First-principles data

- (1 1 0) Dy₃GaO₆ surface in No. 36: r2SCAN+rVV10 (remark: 4f levels left out) electron affinity (semilocal DFT) 1.39 eV, IE (semilocal DFT) 5.65 eV
- LiBiSn3Te5 in R3m, (11-20) surface: r2SCAN+rVV10 (remark: a learned potential puts a cut that couldn't be used 0.16 J/m² lower) electron affinity (semilocal DFT) 4.04 eV, IE (semilocal DFT) 4.39 eV
- (0 0 1) PbSnTe₂ surface in No. 123: r2SCAN+rVV10 electron affinity (semilocal DFT) 3.73 eV, IE (semilocal DFT) 3.87 eV
- (0 0 1) TlScTiO₄ surface in No. 129: r2SCAN+rVV10 (remark: the crystal distorts in a learned potential) electron affinity (semilocal DFT) 2.15 eV, IE (semilocal DFT) 4.31 eV
- β-Zn2V2O7 in C2/m, (110) surface: r2SCAN+rVV10 (remark: about 0.7 eV more on a face of like energy) electron affinity (semilocal DFT) 5.23 eV, IE (semilocal DFT) 7.56 eV
- (0 1 0) Ba₂YInSe₅ surface in No. 36: r2SCAN+rVV10 electron affinity (semilocal DFT) 4.45 eV, IE (semilocal DFT) 6.03 eV
- (1 0 1) BiScO₄ surface in No. 13: r2SCAN+rVV10 (remark: about 1.3 eV less on a face of like energy) electron affinity (semilocal DFT) 5.52 eV, IE (semilocal DFT) 7.09 eV
- Rb2GeTeO6 in R3, (0001) surface: r2SCAN+rVV10 electron affinity (semilocal DFT) -0.16 eV, IE (semilocal DFT) 3.37 eV
- InCrO3 in Pnma, (121) surface: r2SCAN+U+rVV10 electron affinity (semilocal DFT) 4.31 eV, IE (semilocal DFT) 6.30 eV
- (0001) ditin trioxide surface in No. 148: r2SCAN+rVV10 electron affinity (semilocal DFT) 2.68 eV, IE (semilocal DFT) 5.37 eV
- (0001) BaMnTeO₆ surface in No. 149: r2SCAN+U+rVV10 (remark: about 2.7 eV more on a face of like energy) electron affinity (semilocal DFT) 1.18 eV, IE (semilocal DFT) 4.18 eV
- (112̄0) ZnAlAsS surface in No. 160: r2SCAN+rVV10 electron affinity (semilocal DFT) 3.76 eV, IE (semilocal DFT) 5.60 eV